Crystal & Symmetry & Functional & Result \\
\hline
Ba-Pd-Bi compound BaPd$_3$Bi$_2$ & C2/m & r2SCAN & number of electrons in occupied 6p states per Bi atom 3.6; occupied Bi 6p band centre relative to E$_F$ -2.96 eV \\
Pb$_3$SbBr$_3$ & P2$_1$/m & r2SCAN+rVV10 & number of electrons in occupied 6s states per Pb atom 1.9; occupied Pb 6s band center relative to the valence band maximum -7.96 eV; number of electrons in occupied 6p states per Pb atom 1.6; number of electrons in occupied 5s states per Sb atom 1.6; occupied Sb 5s band center relative to the valence band maximum -8.78 eV; number of electrons in occupied 5p states per Sb atom 3.7 \\